Simulation summary

Calculations on Sr2Pt5Cd5 (space group P-6m2) with PET-OMat-S (machine-learned potential) (remark: without LO-TO splitting) yield a highest zone-center phonon of 223 cm-1. Calculations on Sc2InAlN4 (space group P4/mmm) (-0.5% uniaxial strain along [001]) with PBEsol yield a lattice constant a of 3.148 Å, a lattice constant c of 8.851 Å, a density of 5.449 g/cm³, a mean distance to the nearest neighbour of 2.100 Å, a shortest distance from In to its first shell of neighbours of 2.226 Å and a longest distance from In to its first shell of neighbours of 2.406 Å. Calculations on CuH$_4$NiO$_4$ (space group P-1, #2) with rVV10 yield a magnetic moment of 0.30 μB/atom. With PBE, we obtain for ordered Ni$_2$In$_{1.5}$Al$_{1.5}$ (space group P2/m, #10) a shortest distance from Ni to its first shell of neighbours of 2.407 Å and a longest distance from Ni to its first shell of neighbours of 2.818 Å. With PBE, we obtain for Li$_2$ClF (space group P4/mmm, #123) (remark: without LO-TO splitting) a highest zone-center phonon of 476 cm-1. With HSE06@PBE, we obtain for ordered Cd$_{0.5}$Zn$_{0.5}$S (space group P3m1, #156) (under uniaxial strain of +1% in the [0001] direction) a computed band gap of 2.37 eV. Calculations on Tl$_5$Sb$_4$Bi (space group I-4m2, #119) with LDA yield a density of states within about 0.2 eV of the Fermi level of 0.160 states/eV per atom. With HSE06@PBE, we obtain for aluminium phosphate (space group I-4, #82) (under uniaxial strain of +2.4% in the [110] direction) a computed smallest direct gap of 7.478 eV. With r2SCAN, we obtain for the barium aluminum titanium oxide BaAl$_2$TiO$_6$ (space group P4/mmm, #123) a density of 5.420 g/cm³, a mean distance to the nearest neighbour of 1.981 Å, a lattice constant a of 3.727 Å, a lattice constant c of 7.392 Å and a mean distance from the Ba site to its 12 nearest neighbours of 2.773 Å. With MACE-MPA-0+D3(BJ) (machine-learned potential), we obtain for beta-GaS (space group P63/mmc) (-1% biaxial strain in the (0001) plane) (remark: without LO-TO splitting) a highest zone-center phonon of 364 cm-1. Measurements on unstrained GaS (β, P63/mmc) find a highest zone-centre phonon of 359.9 cm⁻¹ (298 K, A1g mode, Raman). With PBE+U, we obtain for the lithium cobalt chromium oxide Li$_2$CoCrO$_4$ (space group Imma, #74) a formation energy of -2.08 eV/atom. Calculations on PbGeSi$_4$N$_8$ (space group F-43m, #216) with GFN1-xTB (tight binding) yield a lowest optical phonon at the zone centre (negative if imaginary) of 146.3 cm⁻¹.